W-site Hf (site 2 of 2) in hexagonal W4Mo3C7 (P-6m2) (x_Hf = 25%) was studied in r²SCAN, where its lattice constant a equals 2.943 Å, its lattice constant c equals 19.93 Å, its mean distance from the doped site to its 6 nearest neighbours equals 2.323 Å and its change in volume per atom equals 2.828 %.